MgY<sub>2</sub>Ga<sub>2</sub> (space group P4/mbm, tetragonal), neutral Y-on-Ga antisite (YGa), 30-atom cell, chemical potentials of the pure elements by DFT (PBEsol) => defect formation enthalpy ΔH<sub>f</sub> 2.4 eV